Formula & Symmetry & Case & Functional & Nearest-neighbor distance averaged over all atoms [Å] & Slab thickness between the outermost nuclei [Å] & Smallest interatomic separation [Å] \\
\hline
ordered Zr0.5Ti0.5N(10-10) & #166 & 3.6 Å film & LDA & 2.032 & 2.426 & 1.957 \\
fcc Pt(001) & - & 9.9 Å film & r²SCAN & 2.756 & 7.752 & 2.750 \\
ordered W0.5Mo0.5Si2(100) & #12 & 11.8 Å film & GGA-PBE & 2.569 & 10.32 & 2.531 \\
GeSiN2O(010) & #8 & 7.5 Å film & GGA-PBE & 1.698 & 7.174 & 1.627 \\